Simulation summary

* V$_2$CrMn (#225), (110)-oriented surface, slab thickness = 8.1 Å: vdW-DF2 density of states N(E) averaged over approximately E$_F$ ± 0.2 eV 1.063 states/eV per atom
* dihafnium sulfide (#194), (11$\bar{2}$0)-oriented surface, slab thickness = 6.7 Å: DFT (r2SCAN) density of states N(E) averaged over approximately E$_F$ ± 0.2 eV 0.634 states/eV per atom
* Pd6Ge2S (P-62m), (10-10) surface, 17.9 Å film: MVS density of states N(E) averaged over approximately E$_F$ ± 0.2 eV 0.416 states/eV per atom
* CoPt2 (P-62m), (10-10) surface, 12.6 Å film: DFT (PBEsol) density of states N(E) averaged over approximately E$_F$ ± 0.2 eV 1.181 states/eV per atom, spin polarisation in the vicinity of the Fermi level -59.91 %, maximum site-projected spin moment 2.077 μB